Computed values

- bare Cu(111) slab, surface Cu atom (bonded to 9 Cu, and to C of the adsorbate; level with the adsorbate-free surface's top heavy atom) beside the adsorbed product of the step C5H5* → C5H4* + H* (earlier: Cp is adsorbed alone), θ = 1.14 nm⁻²: RPBE ΔSCF on r²SCAN+rVV10 geometries (remark: its lab check passed, but had no case like this; the product may have lower forms) core-level Cu 2p3/2 binding energy (from the Fermi level, calibrated to one measured line) 932.81 eV, core-level Cu 2p3/2 binding-energy shift (relative to the substrate's own line) 0.00 eV